First-principles data

wet-etch step in which aqueous HF₂⁻ and NH₄⁺ together break the Si-O bond of the SiO₂ model Si(OSiH₃)(OH)₂-OSiH₃, 3 additional explicit water molecules, 1 M preassociated etchant, associative pathway by r²SCAN-D4/SMD//B3LYP-D4 (remark: this method missed its lab check) → relative Gibbs energy of the pre-reactive complex (25 °C, separated reactants as zero) 8.1 kJ/mol, ΔG_TS1 relative to the sum of the isolated reactants (Si–F bond making, T = 25 °C) 49.0 kJ/mol, Gibbs energy change from the separated reactants to the first intermediate (adduct) at 25 °C 25.3 kJ/mol, relative Gibbs energy of the adduct INT2 (25 °C, separated reactants as zero) 32.3 kJ/mol, Gibbs free energy change from the separated reactants to the product complex at 25 °C 10.9 kJ/mol
N on O's site in amorphous In-Zn oxide (In:Zn = 2:1), at an O site originally bonded to In at 2.11 Å, In at 2.14 Å, In at 2.16 Å, Zn at 2.39 Å by DFT-HSE06 (remark: a learned potential made the glass; not checked against measurements, and a related check on crystals missed; one site in one model) → transition level ε(1+/1-) measured from the VBM 1.91 eV
amorphous SiO2 with 4.1 OH per nm², reaction O-H* + MoO2Cl2 → O-MoO2Cl* + HCl at a full inhibitor layer of methanesulfonic acid (bound by MeSO3H + OH* → CH3SO3* + H2O; 3.4 per nm²), 1.45 nm² cell by r²SCAN+rVV10 (remark: one patch of a glass that a learned potential made; the slab has a lower form) → reacting H–Cl bond distance at the saddle point 1.42 Å, reacting Mo–O bond distance at the saddle point 2.08 Å, reacting O–H bond distance at the saddle point 1.40 Å, reacting Mo–Cl bond distance at the saddle point 2.68 Å
lattice diffusion of Mo in Mo by RPBE (remark: the same calculation in r2SCAN missed its lab check) → vacancy formation energy of Mo 2.76 eV, molybdenum self-interstitial formation energy 7.41 eV